{"compound": "C1 N1 Nb4", "space_group": "P2₁/m", "method": "PBEsol", "lowest optical phonon at the zone centre (negative if imaginary) [cm⁻¹]": 115.8}
{"compound": "SnGeSeTe", "space_group": "R3m", "method": "LDA", "lowest optical phonon at the zone centre (negative if imaginary) [cm⁻¹]": 72.98}